DFT results

Calculations on the reaction [C4H10O3P]* + Ru(tmm)(CO)3 → [C4H10O3P]Ru(tmm)(CO)2* + CO (Ru(tmm)(CO)3 = tricarbonyl(trimethylenemethane)ruthenium) at a full inhibitor layer of butylphosphonic acid (bound by BuPO3H2 → PC4H10O3* + ½ H2; 5.9 per nm²) on clean molybdenum (110) surface (cell footprint 1.54 nm², gas pressure set to 10 Pa) with transition-state theory on optB88-vdW//r2SCAN+rVV10 (remark: not checked against measurements; from a constrained structure, not a true saddle; with estimated vibrations) yield an Arrhenius activation energy Ea with the adsorbed state as initial state, T = 250 °C of 7.23 eV, a log10(k/s⁻¹) from the adsorbed state at 250 °C of -58.9 and a log10 of the reactive sticking coefficient at 250 °C of -73.3.